DFT results

| Crystal | Space group | Functional | Mean bond length between the Pb site and its 3 nearest neighbours [Å] |
|---|---|---|---|
| Pb4SSe2Te | Pm | rev-vdW-DF2 | 3.040 |